Al5InN6 (space group P3m1, no. 156), ε_biax = -3% in the (0001) plane by r²SCAN → out-of-plane strain ε⊥ for the (0001) orientation 1.548 %
CdGa4Sb4Se (space group R3m, no. 160), ε_biax = +1.6% in the (0001) plane by HSE06 → out-of-plane strain ε⊥ for the (0001) orientation -0.745 %
ordered W0.5Mo0.5O3 (space group R3m, no. 160), ε_biax = -0.5% in the (0001) plane by HSE06 → out-of-plane strain ε⊥ for the (0001) orientation 0.444 %
O7P2Si (space group P63/m, no. 176), ε_biax = -2% in the (0001) plane by PBEsol → out-of-plane strain ε⊥ for the (0001) orientation 0.587 %
gamma-CMo, ε_biax = -0.75% in the (0001) plane by r²SCAN → out-of-plane strain ε⊥ for the (0001) orientation 0.283 %
Al6CoNb4Pt (space group P-3m1, no. 164), ε_biax = -0.8% in the (0001) plane by r²SCAN → out-of-plane strain ε⊥ for the (0001) orientation 0.584 %
Ge2Bi2S2Te3 (space group R3m), -1.6% biaxial strain in the (0001) plane by r²SCAN+rVV10 → out-of-plane strain ε⊥ for the (0001) orientation 1.608 %
Hg5Se5TeZn (space group P3, no. 143), ε_biax = +3% in the (0001) plane by r²SCAN → out-of-plane strain ε⊥ for the (0001) orientation -2.315 %
Al3B3Sb4As2 (space group P3m1), -1.6% biaxial strain in the (0001) plane by r²SCAN → out-of-plane strain ε⊥ for the (0001) orientation 0.655 %
Al4As4SZn (space group R3m, no. 160), ε_biax = -1.2% in the (0001) plane by HSE06 → out-of-plane strain ε⊥ for the (0001) orientation 0.626 %
Ca6Si5SnSr6 (space group P-6, no. 174), ε_biax = +1.5% in the (0001) plane by r²SCAN → out-of-plane strain ε⊥ for the (0001) orientation -0.927 %
Mo2VSe2Te4 (space group P3m1), +1% biaxial strain in the (0001) plane by r²SCAN+rVV10 → out-of-plane strain ε⊥ for the (0001) orientation -0.657 %